Calculated properties

Calculations on the reaction Al(N(CH3)2)2(CH3O)* → Al(N(CH3)2)(CH3O)* + N(CH3)2* on Al-terminated Al3Ta(110) with r²SCAN+rVV10//rev-vdW-DF2 (remark: this method puts whole depositions too far uphill) yield a reaction energy at infinite separation of the adsorbed species of 0.66 eV.

Calculations on the reaction Ta(N(CH3)2)2(NH2)* → Ta(N(CH3)2)(NH2)* + N(CH3)2* on N-terminated ε-TaN(10-11) with rev-vdW-DF2 (remark: this method puts whole depositions too far uphill) yield a reaction energy at infinite separation of the adsorbed species of -0.34 eV.

With r²SCAN+rVV10, we obtain for the reaction [C2H5S]* + Hf(NMe2)4 → NMe2* + [C2H5S]Hf(NMe2)3 (Hf(NMe2)4 = tetrakis(dimethylamido)hafnium) at a full inhibitor layer of ethanethiol (bound by EtSH → C2H5S* + ½ H2; 6.1 per nm²), less one molecule per cell, on clean (111) facet of Cu (1.48 nm² cell) (remark: not checked against measurements) a reaction energy from the separated reactants to the separated products of 1.24 eV.

Calculations on the reaction O-H* + Ru(acac)3 → O-Ru(acac)2* + Hacac (Ru(acac)3 = tris(acetylacetonato)ruthenium) on amorphous TiO2 with 4.1 OH per nm² (1.46 nm² cell) with HSE06-D3(BJ)//r²SCAN+rVV10 (remark: not checked against measurements; one patch of a glass that a learned potential made) yield an adsorbed-product state energy with respect to the isolated reactants of -1.41 eV, a reaction energy from the separated reactants to the separated products of 0.31 eV, a reaction energy including product desorption, relative to the separated reactants, with the surface annealed of -0.73 eV and a desorption energy of the gaseous by-product of 1.73 eV.

Calculations on the reaction O-H* + MoO2Cl2 → O-MoOCl2(OH)* at a full inhibitor layer of butylphosphonic acid (bound by BuPO3H2 + OH* → PC4H10O3* + H2O; 4.7 per nm²), less one molecule per cell, on amorphous Ta2O5 with 4.7 OH per nm² (1.27 nm² cell) with optB88-vdW//r²SCAN+rVV10 (remark: not checked against measurements; a surface atom is drawn up, over an unknown barrier; one patch of a glass that a learned potential made; the reference layer relaxed to a lower form; the slab has a lower form) yield an adsorbed-product state energy with respect to the isolated reactants of -0.09 eV.

Calculations on the reaction SiHCl2* → SiCl2* + H* on Si-terminated tetragonal WSi2(112) with r²SCAN+rVV10//rev-vdW-DF2 (remark: not checked against measurements) yield a reaction energy at infinite separation of the adsorbed species of -0.42 eV.

Calculations on the reaction O-H* + MoCp2H2 → O-MoH2(C5H5)* + CpH (MoCp2H2 = bis(cyclopentadienyl)dihydridomolybdenum) at a full inhibitor layer of acetic acid (bound by AcOH + OH* → C2H3O2* + H2O; 5.4 per nm²), less one molecule per cell, on amorphous Al2O3 with 7.2 OH per nm² (1.11 nm² cell) with ωB97M-V//r²SCAN+rVV10 (remark: not checked against measurements; one patch of a glass that a learned potential made; the reference layer relaxed to a lower form; the slab has a lower form) yield an adsorbed-product state energy with respect to the isolated reactants of 2.33 eV.

Calculations on the CHC* + O* → C2* + OH* step on the (10-11) surface of Ru with r²SCAN+rVV10//rev-vdW-DF2 (remark: not checked against measurements) yield a reaction energy at infinite separation of the adsorbed species of 0.91 eV.

Calculations on the reaction SiBr* + H* → HBr* + Si* on Si/Ti-terminated C54-TiSi2(131) (axes a < b < c) with r²SCAN+rVV10//rev-vdW-DF2 (remark: not checked against measurements) yield a reaction energy at infinite separation of the adsorbed species of 0.63 eV.

Calculations on the surface reaction CH3CH2CH3_ads → CH3CH2CH2_ads + H_ads on tetragonal MoSi2(110) terminated by both Mo and Si atoms with r²SCAN+rVV10//rev-vdW-DF2 (remark: not checked against measurements) yield a reaction energy at infinite separation of the adsorbed species of 0.39 eV.

With rev-vdW-DF2, we obtain for the reaction CH2N* → CH2* + N* on Si-terminated TaSi2(10-12) (remark: not checked against measurements; the surface itself rearranges) a reaction energy at infinite separation of the adsorbed species of -0.51 eV.

With r²SCAN+rVV10, we obtain for the reaction [C5H9O2]* + MoO2Cl2 → Cl* + [C5H9O2]MoO2Cl at a full inhibitor layer of pivalic acid (bound by tBuCOOH + NH2* → C5H9O2* + NH3; 3.4 per nm²) on amorphous Si3N4 with 4.3 NH2 and 4.3 NH per nm² (1.16 nm² cell) (remark: not checked against measurements; its edge-sharing tetrahedra may be unusually reactive; one patch of a glass that a learned potential made; the slab has a lower form) a reaction energy from the separated reactants to the separated products of 0.29 eV.

With rev-vdW-DF2, we obtain for dissociation of adsorbed CC(O)CC(CF2)O into CCCC(CF2)O* and O* on Al-terminated θ-CuAl2(001) (remark: not checked against measurements; the surface itself rearranges) a reaction energy at infinite separation of the adsorbed species of -1.52 eV.

Calculations on the reaction toluidine → C7H8N* + H* (by C-H scission, on the surface's metal atoms; toluidine = p-toluidine) on clean TiN(100) (1.16 nm² cell) with r²SCAN+rVV10 (remark: not checked against measurements) yield an energy of the adsorbed products relative to the separated reactants, with surface annealing of -0.66 eV.

With RPBE//rev-vdW-DF2, we obtain for the reaction Al(CH3CH(CH3)O)(N(CH3)2)2* → Al(CH3CH(CH3)O)(N(CH3)2)* + N(CH3)2* on Al-terminated Al3Ti(110) (remark: this method puts whole depositions too far uphill) a reaction energy at infinite separation of the adsorbed species of -0.35 eV.

Calculations on the reaction SiN(CH3)2* → N(CH3)2* + Si* on Ru/Si-terminated CsCl-type RuSi(110) with r²SCAN+rVV10//rev-vdW-DF2 (remark: not checked against measurements) yield a reaction energy at infinite separation of the adsorbed species of 1.25 eV.

With HSE06-D3(BJ)//r²SCAN+rVV10, we obtain for the reaction GeH2(g) → GeH2* (addition to dangling bonds; the Ge atom bridges the two sites) at the two atoms of one dimer (bare Ge and bare Ge) on otherwise H-terminated Si(001)-(2×1) (2.36 nm² cell) (remark: not checked against measurements) a reaction energy from separated reactants to product of -2.78 eV.

With HSE06-D3(BJ)//r²SCAN+rVV10, we obtain for the etch step (*O)2SnF2 + HCl(g) → (*O)SnClF2 + *OH (HCl breaking the Sn-O back bond; once the site has reacted with 1 HF; Sn in place of the reacting Si atom; the site also has a dative bond to *OH) on α-cristobalite SiO2(101) with 4.9 single silanols per nm² (1.63 nm² cell) (remark: not checked against measurements) a reaction energy ΔE at the best site identified (product minus isolated reactants) of -1.14 eV.

Calculations on the reaction SiH2(g) → SiH2* (addition to dangling bonds; the Si atom bridges the two sites) at the two atoms of one dimer (bare Si and bare Si) on otherwise H-terminated Si(001)-(2×1) (2.36 nm² cell) with HSE06-D3(BJ)//r²SCAN+rVV10 (remark: not checked against measurements; a structure isn't fully relaxed) yield a reaction energy from separated reactants to product of -3.81 eV.

With HSE06-D3(BJ)//r²SCAN+rVV10, we obtain for the etch step (*Ge)GeCl3 → *GeCl + GeCl2(g) (GeCl2 leaving; once the site has reacted with 2 Cl2) on mono-Cl-terminated Ge(100)-(2×1) (one Cl bonded to each dimer atom) (1.28 nm² cell) (remark: r2SCAN+rVV10 missed its lab check on desorption; includes the strain of a crowded layer) a ΔE_rxn including desorption of the products of 0.36 eV and a product desorption energy of 0.44 eV.

Calculations on the reaction Si-Si + H2O → Si-OH + H-Si of one molecule with one Si-Si bond in hydrogenated amorphous silicon, with 10% H (modelled as H12Si108) (lowest found in a search over such bonds) with PBE0-D3(BJ) on r²SCAN+rVV10 geometries (remark: the same calculation in r2SCAN+rVV10 missed its lab check on reaction energies; a learned potential made the glass; some cells of the glass have a lower form; includes a settling of the glass itself) yield an energy of reaction from the separated gas molecule and glass, negative when energetically favored of -1.89 eV.

Calculations on cleavage of nitrogen from surface-bound HCN, with CH and N both staying adsorbed, on RuAl(100) terminated by aluminum with r²SCAN+rVV10//rev-vdW-DF2 (remark: not checked against measurements) yield a reaction energy at infinite separation of the adsorbed species of 0.54 eV.

With optB88-vdW//rev-vdW-DF2, we obtain for cleavage of chlorine from surface-bound Nb(CH3)Cl, with Nb(CH3) and Cl both staying adsorbed, on NbSi2(10-12) terminated by silicon (remark: this method puts whole depositions too far uphill) a reaction energy at infinite separation of the adsorbed species of 0.31 eV.

Calculations on the reaction CH3CH2OH* → CH3CHOH* + H* on Ir(111) precovered with 11.6 F per nm² (1.03 nm² cell) with rev-vdW-DF2 (remark: not checked against measurements) yield a reaction energy at infinite separation of the adsorbed species of -0.08 eV.

Calculations on SiFCH3 dissociation into CH3 and SiF on the Si-terminated (011) surface of MnP-type RhSi (lattice axes b < a < c) with optB88-vdW//rev-vdW-DF2 (remark: not checked against measurements) yield a reaction energy at infinite separation of the adsorbed species of 0.13 eV.

Calculations on the reaction Hf(NMe2)4 → HfC8H24N4(H)* (in which the surface's O-H bond parts, with what it took from the surface in brackets; Hf(NMe2)4 = tetrakis(dimethylamido)hafnium) at a full inhibitor layer of pyrrole (bound by pyrrole + OH* → C4H4N* + H2O; 3.3 per nm²), less one molecule per cell, on OH-terminated amorphous HfO2 (6.7 OH nm⁻²) (1.19 nm² cell) with optB88-vdW//r²SCAN+rVV10 (remark: not checked against measurements; a product has no bond to the surface, and might desorb; one patch of a glass that a learned potential made) yield an adsorbed-product state energy with respect to the isolated reactants of -2.12 eV.

Calculations on the bond-breaking step that turns adsorbed CH2 into adsorbed CH plus hydrogen adatom on Al/Ni-terminated NiAl(110) with RPBE//rev-vdW-DF2 (remark: not checked against measurements) yield a reaction energy at infinite separation of the adsorbed species of -0.32 eV.

With r²SCAN+rVV10//rev-vdW-DF2, we obtain for MoO2Br(a) → MoO2(a) + Br(a) on the Mo(321) facet (remark: this method puts whole depositions too far uphill) a reaction energy at infinite separation of the adsorbed species of -0.95 eV.

With RPBE//r²SCAN+rVV10, we obtain for the etch step HF(g) → F (on 3 Ti) + H (on 3 Ti) (HF breaking its H-F bond) on bare Ti(0001) (1.19 nm² cell) (remark: not checked against measurements; its electronic state is in doubt; r2SCAN+rVV10's magnetism here may be an artefact) a reaction energy relative to the separated reactants of -3.14 eV.

Calculations on the decomposition step of surface-bound cyclic CCHCHCHCH to cyclic CCCHCHCH plus adsorbed H on Rh(211) with r²SCAN+rVV10//rev-vdW-DF2 (remark: not checked against measurements; the slab's lower magnetic state isn't used) yield a reaction energy at infinite separation of the adsorbed species of 0.27 eV.

Calculations on the reaction Rh(acac)* + H* → Rh* + Hacac* on Al/Rh-terminated RhAl(110) (Hacac: acetylacetone (enol), acac: acetylacetonate) with optB88-vdW//rev-vdW-DF2 (remark: this method puts whole depositions too far uphill) yield a reaction energy at infinite separation of the adsorbed species of 0.89 eV.

Calculations on SiH3N(CH3)2* → SiH2N(CH3)2* + H* on Si-terminated TiSi(210) (b < c < a) with RPBE//rev-vdW-DF2 (remark: not checked against measurements) yield a reaction energy at infinite separation of the adsorbed species of -0.18 eV.